First-principles data

## amorphous Al2O3 with 7.2 OH groups/nm², surface Al atom (bonded to 4 O, and to O of the adsorbate; 1.6 Å below the adsorbate-free surface's top heavy atom) beside intact adsorbed Hf(OMe)4, adsorbed at an areal density of 0.90/nm²
HSE06 ΔSCF on r²SCAN+rVV10 geometries results
remark: its lab check passed, but had no case like this; one small patch, and a learned potential made the glass; the surface is metastable, as it has a lower form; partly dissociated, with a bond stretched by over 18%; its calibration, in a metal, may not carry over; a bond of the surface opens
core-level Al 2p3/2 binding energy (from the vacuum level of the adsorbate-free surface, calibrated to one measured line): 79.58 eV